Computed values

Formula, Symmetry, Case, Theory, Surface energy γ relative to the bulk crystal and gas-phase H2 [J/m^2]
3C-SiC, F-43m, "(110) surface, 9.2 Å film, hydrogen-capped", MACE-MPA-0 (machine-learned potential), -0.392